DFT results

r2SCAN molecular dynamics predicts that the recoil ejection of O from the surface of chlorinated rutile TiO2(110), with 2.6 terminal Cl and 2.6 bridging Cl per nm² (single trajectory, O bonded to 2 Ti atoms of the slab and 1.26 Å lower than the highest atom, given 8.582 eV of kinetic energy along the outward normal, 1.15 nm² supercell, T = 0 K) has a force on oxygen directed back towards the surface at 5.53 fs of 6.42 eV/Å, a force on oxygen directed back towards the surface at 12.59 fs of 3.34 eV/Å, a force on oxygen directed back towards the surface at 22.21 fs of 2.43 eV/Å, a force on oxygen directed back towards the surface at 33.07 fs of 1.37 eV/Å and a force on oxygen directed back towards the surface at 50.27 fs of 0.47 eV/Å.
r2SCAN molecular dynamics predicts that the recoil ejection of O from the surface of aluminum (110) (clean starting surface, added oxygen coverage 8.9 nm⁻²) (single trajectory, topmost O bonded to 2 Al atoms of the slab and given 11.0 eV of kinetic energy along the outward normal, 0.90 nm² supercell, T = 0 K) has a force on oxygen directed back towards the surface at 60.84 fs of 0.50 eV/Å and a force on oxygen directed back towards the surface at 79.02 fs of 0.19 eV/Å.